First-principles data

Nb2Ta6Zr in P-3m1, #164 by HSE06 (remark: doubtful: it includes the strain energy of another functional's geometry) → formation energy 0.06 eV per atom